## Pt8(SO4)7(SeO4) (C2), (20-1) facet
r2SCAN results
γ_surf: 0.5 J m-2